Calculated properties

* GdMnRuGe2 in #119, ε_biax = +3% in the (001) plane, all other strains zero: PET-OMat-S (machine-learned potential) energy relative to the unstrained cell 21.89 meV/atom, mean in-plane stress, positive in tension 6.066 GPa
* cinnabar (HgS), biaxial ε_∥ = +1.5%, (11-20) plane: DFT (LDA) energy relative to the unstrained cell 2.986 meV/atom, mean in-plane stress, positive in tension 1.478 GPa
* ordered Rb0.5Li1.5S in #12, biaxial ε_∥ = +2.25%, (100) plane: DFT-r2SCAN energy relative to the unstrained cell 2.596 meV/atom, mean in-plane stress, positive in tension 1.135 GPa
* TaRu8 in #139, under uniaxial strain of +0.5% in the [001] direction: GFN1-xTB (tight binding) energy relative to the unstrained cell 0.479 meV/atom, uniaxial stress, positive in tension 1.390 GPa
* Hg6S4SeTe in P3m1, -2% uniaxial strain along [11-20]: Stillinger-Weber (force field) energy relative to the unstrained cell 1.860 meV/atom, uniaxial stress, positive in tension -1.102 GPa
* W2B in #140, +5.4% [001]/[100] shear strain: PET-OMAD-S (machine-learned potential) energy relative to the unstrained cell 17.97 meV/atom, shear stress 8.801 GPa
* Bi2WO6 in C2/m, -1.5% uniaxial strain along [010]: PET-OMat-S+D3(BJ) (machine-learned potential) energy relative to the unstrained cell 3.180 meV/atom, uniaxial stress, positive in tension -4.823 GPa
* Fe5Co6In in Immm, +0.8% biaxial strain in the (001) plane: MACE-MPA-0 (machine-learned potential) energy relative to the unstrained cell 1.782 meV/atom, mean in-plane stress, positive in tension 2.857 GPa